## interstitial O in a-InGaZnO4 at a reduced density of 5.53 g/cm³, at a site where it rests at charge 0 as a peroxide ion, with O bonded to Ga at 1.86 Å, and O bonded to Zn at 2.12 Å, Zn at 2.14 Å, In at 2.22 Å
HISS results
remark: a learned potential made the glass; not checked against measurements, and a related check on crystals missed; a single hole may be bound too weakly; one site in one model
transition level ε(0/−1) measured down from the CBM: 0.18 eV
transition level ε(−1/−2) measured down from the CBM: 1.84 eV
transition level ε(0/−1) measured from the VBM: 3.38 eV
transition level ε(−1/−2) measured from the VBM: 1.72 eV